Calculated properties

Calculations on ramsdellite manganese dioxide with r2SCAN+rVV10 yield a density of 4.94 g/cm³, an energy above the convex hull of competing phases of 20 meV atom⁻¹ and an E_coh of 5.11 eV atom⁻¹. Experimentally, it has a density of 4.83 g/cm³ (ramsdellite, measured specific gravity). Experimentally, MnO2 (phase not stated) has a cohesive energy of 1299.1 kJ/mol (enthalpy of atomisation at 298 K). Calculations on HgInGaSnP4 (I-4) with HSEsol yield a volume of 23 Å3/atom. Calculations on LiSbSe2 (Fd-3m) with DD-r2SCANH with spin-orbit coupling yield a smallest vertical gap relative to the band gap Eg, both from DD-r2SCANH of 0.18 eV. With the study of adsorption in HSE06+D4 (starting from r2SCAN+D4's structures), we obtain for silicon diselenide (100) (Fdd2) (slab: large) an energy of adsorption of CO from the D4-corrected HSE06 hybrid functional of -0.06 eV. With GW (G0W0@r2SCAN), we obtain for boron trioxide (Cmcm) a computed band gap Eg of 9.4 eV. When B2O3 (phase not stated) is measured, the band gap is 9.0 eV. Calculations on Cd6Se8Sn (F-43m) with r2SCAN+rVV10 yield a formation energy per atom of -0.6 eV atom⁻¹. With r2SCAN+rVV10, we obtain for N2TeZr2 (P-3m1) a volume of 17 Å3/atom. With r²SCAN, we obtain for Co4Mn3V (Im-3m) a largest atomic magnetic moment of 3.29 μ_B, a saturation magnetisation μ_0M_s of 1.70 T and an unsigned degree of spin polarisation at EF of 69 %. Calculations on CrO5Ti (Pnma) with r2SCAN+U yield a shear modulus G of 31 GPa and a Young's modulus E of 74 GPa. With G0W0 with spin-orbit coupling, we obtain for Ba2CdTe3 (Pnma) a computed band gap Eg of 2.5 eV. With r²SCAN, we obtain for tetragonal molybdenum digermanide a root-mean-square band velocity at EF of 5.15 10⁵ m/s, a Drude plasma frequency for E ∥ a of 2.01 eV, an ωp,b of 2.01 eV and an unscreened plasma frequency along c of 2.57 eV. Calculations on interstitial H in Be2PoTe (Pmc21) with r2SCAN+rVV10, against HSE06's band edges yield an EC − ED of 2.02 eV, an acceptor charge transition level referenced to the VBM of 0.36 eV, a depth of the defect's deepest level from the nearer band edge of 0.36 eV and a formation energy of interstitial H⁺ with the Fermi level at the valence band maximum of 1.76 eV. With r²SCAN, we obtain for Ag4Ti5 (P3m1) a formation energy per atom of 0.0 eV atom⁻¹. With r2SCAN+rVV10, we obtain for sodium trioxovanadate(V) (P4mm) a density of 3.59 g/cm³, an energy above the convex hull of competing phases of 58 meV atom⁻¹ and an E_coh of 5.38 eV atom⁻¹. Experiment gives NaVO3 (β, metamunirite, Pnma) a density of 2.92 g/cm³ (calculated from unit cell, X-ray). Calculations on Pd2AlSi (P21) (slab: large) with RPBE yield a RPBE-calculated hydrogen adsorption energy ΔE_H* of -0.08 eV, a CO adsorption energy (RPBE) of -0.55 eV and an E_ads(H) − E_ads(CO) (RPBE) of 0.47 eV. With r²SCAN, we obtain for B2Ir5MnZr2 (110) (P4/mbm) a surface energy of 2.6 J m⁻². With r²SCAN, we obtain for AlPt3 (100) (P4/mbm) a surface energy of 2.1 J m⁻². Calculations on InNi6Te2 (I4mm) with r²SCAN yield an area-weighted mean surface energy from the Wulff construction of 0.67 J m⁻², a relative area of the most exposed facet family in the Wulff construction of 60 %, an equilibrium morphology flatness of 3.3, an elongation of the equilibrium crystal shape of 1, a sphericity of the Wulff shape of 0.74 and a formation energy ΔEf for a 5 nm crystallite of -0.010 eV atom⁻¹. With r2SCAN+rVV10, for its lowest face, we obtain for K2Nd18Te21 (P-62m) a specific surface energy of 0.30 J m⁻² and a workfunction ϕ of 1.60 eV. Calculations on ordered Rb2Se0.5S2.5 (Pmc2_1) with r2SCAN+rVV10 yield a bulk modulus B of 19 GPa. With the study of adsorption in HSE06 (starting from r2SCAN's structures), we obtain for the (010) surface of Li2BaSrP2 (Pnnm) (slab: large) an E_ads of CO (HSE06) of -0.54 eV. With r2SCAN+rVV10, we obtain for Ac4Mg3Ir2 (P2/m) a net magnetic moment μ of 0.0 Bohr magnetons per atom. With G0W0@r2SCAN, we obtain for kappa-aluminum oxide a computed G0W0+SOC direct band gap of 8.56 eV and a computed difference between the direct and fundamental band gaps (G0W0+SOC) of 0.00 eV. With r2SCAN+rVV10, we obtain for Ag8In6Mg25PbTe40 (P-4) a density of 4.63 g/cm³, an energy above the convex hull of competing phases of 34 meV atom⁻¹ and an E_coh of 3.10 eV atom⁻¹.